{"formula": "amorphous InGaZnO4", "case": "Zn atom (bonded to 5 O; 3.62 Å from the defect) at an O vacancy (charge 0; the missing O was bonded to 3 In and 1 Ga; nearest metals Ga at 1.4 Å, In at 1.9 Å, In at 2.2 Å, In at 2.6 Å and Ga at 3.4 Å)", "xc": "LAK on r2SCAN geometries", "remark": "such values missed their lab check; a learned potential made the glass", "⁶⁷Zn NMR quadrupolar coupling parameter C_Q [MHz]": 26.1}